When the recoil ejection of Cl from the surface of initially bare amorphous HfO2, then modified (added HCl: 0.8 per nm²) (kick along the outward normal to the Cl atom, which has 1 Cl-Hf bond to the surface and is outermost, 1.19 nm² cell at 0 K, one trajectory after a recoil of 6.135 eV) is calculated with r²SCAN molecular dynamics (remark: a learned potential made the glass), the attractive force drawing Cl back to the surface after 10.3 fs is 2.22 eV/Å, the attractive force drawing Cl back to the surface after 19.3 fs is 1.96 eV/Å, the attractive force drawing Cl back to the surface after 29.8 fs is 1.49 eV/Å, the attractive force drawing Cl back to the surface after 41.8 fs is 1.11 eV/Å, the attractive force drawing Cl back to the surface after 55.3 fs is 0.81 eV/Å and the attractive force drawing Cl back to the surface after 70.3 fs is 0.55 eV/Å.